Simulation summary

Within HSE06, the (010) surface of Mg2GaGe (P21/m) (4.0 Å film) is found to have a valence band maximum below the vacuum level of 4.03 eV.
Within mTASK, the (001) surface of MgCuP (P4/nmm) (12.2 Å film) is found to have a valence band maximum below the vacuum level of 2.27 eV.
Within HSE06, the (11-20) surface of SrSnS3 (R-3) (13.6 Å film) is found to have a valence band maximum below the vacuum level of 6.46 eV.
The (11-20) surface of Ca2AuO2Br (R-3m) (7.5 Å film) was studied in PBEsol, where its valence band maximum below the vacuum level equals 4.27 eV.
A 2D sheet of HfSSe (C2/m, monoclinic) (thickness of 5 layers) was studied in r2SCAN, where its valence band maximum below the vacuum level equals 6.12 eV.
A (010) slab of ordered ZnSe$_{0.5}$Te$_{0.5}$ (Cm, monoclinic) (t$_{film}$ = 6.2 Å) was studied in PBEsol, where its valence band maximum below the vacuum level equals 5.42 eV.
Within PBEsol, the (100) surface of Hg2ZnTe3 (I-4m2) (4.5 Å film) is found to have a valence band maximum below the vacuum level of 5.02 eV.
The (100) surface of Rb2MgCl2Br2 (I4/mmm) (12.5 Å film) was studied in PBEsol, where its valence band maximum below the vacuum level equals 5.77 eV.
A (010) slab of Na$_{3}$SbCo$_{2}$O$_{6}$ (C2/m, monoclinic) (t$_{film}$ = 4.5 Å) was studied in HSE06 (remark: doubtful: the result may owe much to the strain of another method's geometry), where its valence band maximum below the vacuum level equals 5.03 eV.
The (100) surface of Cu2ZnO3 (Pmmn) (7.8 Å film) was studied in PBEsol, where its valence band maximum below the vacuum level equals 4.88 eV.
A (11-20) slab of AuSr$_{2}$N (R-3m, rhombohedral) (t$_{film}$ = 7.6 Å) was studied in HSE06, where its valence band maximum below the vacuum level equals 2.96 eV.
A (100) slab of ordered AlP$_{0.5}$As$_{0.5}$ (Pmn2$_{1}$, orthorhombic) (t$_{film}$ = 9.8 Å) was studied in MS1, where its valence band maximum below the vacuum level equals 5.84 eV.
Within TASK, a (001)-oriented film of HfIn$_{2}$O$_{5}$ (~11 Å thick, indexed on the ordered crystal's axes, outermost In replaced by Ga) is found to have a valence band maximum below the vacuum level of 7.03 eV.
A (010) slab of ZnGePAs (Cc, monoclinic) (t$_{film}$ = 7.8 Å) was studied in r2SCAN, where its valence band maximum below the vacuum level equals 5.38 eV.
A (10-10) slab of TlBaSb (P6$_{3}$mc, hexagonal) (t$_{film}$ = 12.6 Å) was studied in r²SCAN+SOC, where its valence band maximum below the vacuum level equals 3.18 eV.
The (11-20) surface of SrIn2P2 (R-3m) (6.1 Å film) was studied in r²SCAN+D3(BJ)-ATM, where its valence band maximum below the vacuum level equals 3.70 eV.
Within HISS, a (010) slab of AlGa$_{2}$B$_{2}$As$_{5}$ (Cm, monoclinic) (t$_{film}$ = 5.6 Å) is found to have a valence band maximum below the vacuum level of 5.85 eV.
The (100) surface of Ag2GaBS4 (I-4) (8.2 Å film) was studied in r²SCAN+rVV10, where its valence band maximum below the vacuum level equals 6.00 eV.
Within r2SCAN, a (110) slab of zircon-type VScO$_{4}$ (t$_{film}$ = 12.0 Å) is found to have a valence band maximum below the vacuum level of 8.07 eV.
Within HSE06, a (001) slab of FeTlBr$_{3}$ (Pnma, orthorhombic) (t$_{film}$ = 22.6 Å) is found to have a valence band maximum below the vacuum level of 6.54 eV.
Within HSE06, a (111)-oriented film of ZrRb$_{2}$Br$_{6}$ (~12 Å thick, indexed on the ordered crystal's axes, outermost Rb replaced by Cs) is found to have a valence band maximum below the vacuum level of 6.92 eV.
Within r²SCAN+rVV10, a (010) slab of Mg$_{3}$SSe$_{2}$ (Cc, monoclinic) (t$_{film}$ = 6.2 Å) is found to have a valence band maximum below the vacuum level of 6.15 eV.
Within LDA, a (010) slab of Na$_{2}$CsF$_{3}$ (Immm, orthorhombic) (t$_{film}$ = 6.9 Å) is found to have a valence band maximum below the vacuum level of 6.00 eV.
A (11-20) slab of ordered Rb$_{0.5}$K$_{2.5}$As (P3m1, trigonal) (t$_{film}$ = 8.7 Å) was studied in HSEsol, where its valence band maximum below the vacuum level equals 2.29 eV.
Within PBEsol, a (100) slab of Na$_{2}$RbH$_{3}$ (Immm, orthorhombic) (t$_{film}$ = 7.6 Å) is found to have a valence band maximum below the vacuum level of 3.94 eV.
Within HSE06, a (010) slab of AlBiTe$_{3}$ (P2$_{1}$/m, monoclinic) (t$_{film}$ = 12.4 Å) is found to have a valence band maximum below the vacuum level of 5.63 eV.
A (100) slab of VAuAg$_{2}$S$_{4}$ (I-42m, tetragonal) (t$_{film}$ = 13.8 Å) was studied in PBEsol, where its valence band maximum below the vacuum level equals 5.76 eV.
Within AM05, a (100) slab of VBiO$_{4}$ (C2, monoclinic) (t$_{film}$ = 12.6 Å) is found to have a valence band maximum below the vacuum level of 7.35 eV.
Within HSE06, a (11-20) slab of NaRbTeBr$_{6}$ (P312, trigonal) (t$_{film}$ = 14.7 Å) is found to have a valence band maximum below the vacuum level of 6.71 eV.
A (110) slab of ZnCsBr$_{3}$ (C2/m, monoclinic) (t$_{film}$ = 7.7 Å) was studied in mTASK, where its valence band maximum below the vacuum level equals 6.95 eV.
Sulfur-site chlorine in a sheet of GdSI (on 1 of 12 sublattice sites) was studied in HSE06, where its valence band maximum below the vacuum level equals 3.93 eV.
Within PBEsol, a sheet of SiAs is found to have a valence band maximum below the vacuum level of 5.37 eV.